Calculated properties

With PBEsol on HSE06 geometries, we obtain for a Mg atom occupying a Zr lattice site next to a missing O atom (Mg<sub>Zr</sub>–v<sub>O</sub>) in monoclinic zirconia [#14] (charge +1, spin 1/2, on the O site with 3 Zr at a mean 2.09 Å, about C1 symmetry, nucleus: Zr with 7 O at 2.09 to 2.34 Å, 3.9 Å from the atom with the most spin) (remark: this charge is never the stable one; the sign means little, as η is near 1) a quadrupole coupling eQVzz/h of ⁹¹Zr of -32.1 MHz.